Calculated properties

ordered BaSr₀.₅Ca₀.₅BiBr in R3m; r2SCAN+D4; mean high-frequency relative permittivity 5.535; static refractive index n(0) averaged over directions 2.353; n_e − n_o -0.148
B2 Ba2 S5 in P1; DFT-PBEsol; mean high-frequency relative permittivity 4.211; static refractive index n(0) averaged over directions 2.052
B3 BeS, at 3 GPa; DFT-PBEsol; mean high-frequency relative permittivity 5.438; static refractive index n(0) averaged over directions 2.332; n_e − n_o 0.000
Al2 B1 Ga1 P4 in Pm; DFT (r2SCAN) (remark: doubtful); mean high-frequency relative permittivity 8.665; static refractive index n(0) averaged over directions 2.944
Mg1 S1 in F4̄3m; SOGGA11; mean high-frequency relative permittivity 4.105; static refractive index n(0) averaged over directions 2.026; n_e − n_o 0.000; vs measured: Mg1 S1 (B1, Fm-3m): refractive index 2.271 (at 589 nm); Mg1 S1 (rock salt, Fm-3m): electronic permittivity 5.1
ordered CsPbI₂Cl₀.₅Br₀.₅ in Amm2; DFT (r2SCAN); mean high-frequency relative permittivity 4.660; static refractive index n(0) averaged over directions 2.159
ordered Al₀.₅Ga₀.₅SiO₃ in P31m; DFT-PBEsol; mean high-frequency relative permittivity 3.332; static refractive index n(0) averaged over directions 1.825; n_e − n_o 0.025
ordered Ba₂PCl₀.₅Br₀.₅ in P2/m; DFT (LDA) (remark: doubtful); mean high-frequency relative permittivity 5.870; static refractive index n(0) averaged over directions 2.423
ordered Cd₀.₄Zn₀.₆S₀.₆Se₀.₄ in Imm2, +1% biaxial strain in the (010) plane; DFT-PBEsol (remark: doubtful); mean high-frequency relative permittivity 6.854; static refractive index n(0) averaged over directions 2.618
K1 Na2 O1 P1 S3 in Cm, at 1.5 GPa; r2SCAN+D3(BJ)-ATM; mean high-frequency relative permittivity 3.312; static refractive index n(0) averaged over directions 1.820
At1 Fr1 in Pm3̄m; r2SCAN+D3(BJ)-ATM; mean high-frequency relative permittivity 3.575; static refractive index n(0) averaged over directions 1.891; n_e − n_o 0.000
H1 Hg1 I1 in P1; SG4; mean high-frequency relative permittivity 5.259; static refractive index n(0) averaged over directions 2.293
Cu2 Mg1 S4 Si1 in I4̄2m; AK13; mean high-frequency relative permittivity 5.382; static refractive index n(0) averaged over directions 2.320
S3 Sn1 Sr2 in C2/c; DFT (r2SCAN); mean high-frequency relative permittivity 6.191; static refractive index n(0) averaged over directions 2.488
N2 O1 Sc1 Ta1 in Ima2; DFT-PBEsol (remark: doubtful); mean high-frequency relative permittivity 10.87; static refractive index n(0) averaged over directions 3.296
Se2 Si1 in P6₃22; N12 (remark: doubtful); mean high-frequency relative permittivity 7.973; static refractive index n(0) averaged over directions 2.824
La2 Na1 Nb1 O6 in R3; DFT (r2SCAN); mean high-frequency relative permittivity 4.280; static refractive index n(0) averaged over directions 2.069; n_e − n_o -0.062
ordered AlP₀.₂₅As₀.₂₅Sb₀.₅ in Amm2; DFT-PBEsol (remark: doubtful); mean high-frequency relative permittivity 10.72; direction-averaged lattice contribution to the thermal conductivity at 300 K 27.97 W m⁻¹ K⁻¹; directionally averaged lattice thermal conductivity at 300 K without isotope scattering 28.44 W m⁻¹ K⁻¹; static refractive index n(0) averaged over directions 3.275
As1 Sb1 Si1 Zn1 in I2₁2₁2₁; DFT (r2SCAN) (remark: doubtful); mean high-frequency relative permittivity 13.05; static refractive index n(0) averaged over directions 3.613
stannite Ag₂ZnSiSe₄; r2SCAN+D3(BJ)-ATM (remark: doubtful); mean high-frequency relative permittivity 7.198; static refractive index n(0) averaged over directions 2.683
Au1 Cs1 K1 P1 in P2₁/m, at 2 GPa; DFT (r2SCAN) (remark: doubtful); mean high-frequency relative permittivity 6.565; static refractive index n(0) averaged over directions 2.562
ordered Sr₁.₅Ca₀.₅SnO₄ in Pm; r2SCAN+D3(BJ)-ATM; mean high-frequency relative permittivity 3.679; static refractive index n(0) averaged over directions 1.918
As1 La3 O6 in R3̄; DFT (r2SCAN); mean high-frequency relative permittivity 4.859; static refractive index n(0) averaged over directions 2.204; n_e − n_o -0.086
ordered In₀.₅Ga₀.₂₅Al₀.₂₅P in Cm, -2.4% biaxial strain in the (100) plane; DFT-PBEsol (remark: doubtful); mean high-frequency relative permittivity 10.12; static refractive index n(0) averaged over directions 3.182